Calculated properties

Calculations on the (11-20) surface of MgScS2 in R-3m (9.0 Å film) with mBEEF yield a density of states within about 0.2 eV of the Fermi level of 0.563 states/eV per atom.
With GGA-PBEsol, we obtain for the (110) facet of MgSc2Ir in Fm-3m (7.0 Å thick film) a density of states within about 0.2 eV of the Fermi level of 1.007 states/eV per atom.
Calculations on Y3GaSe2 in Immm with optPBE-vdW yield a density of states within about 0.2 eV of the Fermi level of 0.238 states/eV per atom.
Calculations on the (110) facet of MgAg2Cu in Fm-3m (8.9 Å thick film) with rev-vdW-DF2 yield a density of states within about 0.2 eV of the Fermi level of 0.393 states/eV per atom.
With r²SCAN, we obtain for the (001) facet of TaV5W6 in Immm (19.6 Å thick film) a density of states within about 0.2 eV of the Fermi level of 0.847 states/eV per atom.
Calculations on the (100) facet of RhGeO4 in Cmmm (12.6 Å thick film) with vdW-DF3-opt1 yield a density of states within about 0.2 eV of the Fermi level of 0.549 states/eV per atom.
With HSE, we obtain for the (101) surface of NbIr in P4/mmm (11.4 Å film) (remark: doubtful: the cells may differ in a second way, such as a distortion that only some of them made, so their differences needn't come from the stated change) a density of states within about 0.2 eV of the Fermi level of 0.467 states/eV per atom.
With r²SCAN+rVV10+SOC, we obtain for a 2D form of LuHCl in R-3m (3-layer-thick film) a density of states within about 0.2 eV of the Fermi level of 0.133 states/eV per atom.
With GGA-PBEsol, we obtain for a (100) slab of Pt5Ag6 (~9 Å slab cut parallel to {211} of the cubic parent structure, with Pd occupying the outermost Pt sites) a density of states within about 0.2 eV of the Fermi level of 0.567 states/eV per atom.
With HSE, we obtain for the (11-20) facet of Ru2CoNi in P-6m2 (7.8 Å thick film) a density of states within about 0.2 eV of the Fermi level of 0.348 states/eV per atom, a spin polarisation near the Fermi level of -8.50 % and a largest spin moment on one atom of 2.272 μB.
With MS-B86bl, we obtain for ZrIn3 in I4/mmm a density of states within about 0.2 eV of the Fermi level of 0.344 states/eV per atom and a mean Fermi velocity of 6.614 10⁵ m/s.
Calculations on the (10-10) surface of VCu2 in P6/mmm (14.3 Å film) with WC yield a density of states within about 0.2 eV of the Fermi level of 0.816 states/eV per atom.
Calculations on the (10-11) facet of RhCo2Al4 in R-3m (10.4 Å thick film) with r²SCAN yield a density of states within about 0.2 eV of the Fermi level of 0.498 states/eV per atom, a spin polarisation near the Fermi level of -24.02 % and a largest spin moment on one atom of 1.425 μB.
With rMS-RPBEl, we obtain for the (100) facet of La4InTe3 in I4/mmm (16.0 Å thick film) a density of states within about 0.2 eV of the Fermi level of 0.441 states/eV per atom.
Calculations on the (10-10) surface of Ti5In in P-62m (17.5 Å film) with r²SCAN yield a density of states within about 0.2 eV of the Fermi level of 1.113 states/eV per atom.
Calculations on Y2Ni2Te in P-6m2 with MS1 yield a density of states within about 0.2 eV of the Fermi level of 1.105 states/eV per atom.
With HSE, we obtain for the (100) surface of CaRh2Ge2 in I4/mmm (4.1 Å film) a density of states within about 0.2 eV of the Fermi level of 0.518 states/eV per atom.
Calculations on the (10-10) facet of LaPdAg2In4 in R-3m (5.4 Å thick film) with GGA-PBEsol yield a density of states within about 0.2 eV of the Fermi level of 0.594 states/eV per atom.
Calculations on the (110) facet of Ti2NiAu in P4mm (4.5 Å thick film) with HSE yield a density of states within about 0.2 eV of the Fermi level of 0.439 states/eV per atom.
Calculations on a (110) slab of Cs2LiFeCl6 (thickness ≈ 14 Å, I substituted for the outermost Cl) with r²SCAN yield a density of states within about 0.2 eV of the Fermi level of 0.330 states/eV per atom, a spin polarisation near the Fermi level of -85.41 % and a largest spin moment on one atom of 3.954 μB.
Calculations on the (101) facet of RhIn2 in I4/mcm (6.4 Å thick film) with r²SCAN (remark: doubtful: the cells may differ in a second way, such as a distortion that only some of them made, so their differences needn't come from the stated change) yield a density of states within about 0.2 eV of the Fermi level of 0.534 states/eV per atom.
With HSEsol, we obtain for Mg8La in I4/mmm a density of states within about 0.2 eV of the Fermi level of 0.330 states/eV per atom.
With GGA-PBEsol, we obtain for the (11-20) facet of PdNiCuIn2 in P3m1 (8.6 Å thick film) (remark: doubtful) a density of states within about 0.2 eV of the Fermi level of 0.572 states/eV per atom.
With vdW-DF2, we obtain for the (11-20) facet of MgGa in P-6m2 (9.5 Å thick film) (remark: doubtful) a density of states within about 0.2 eV of the Fermi level of 0.443 states/eV per atom.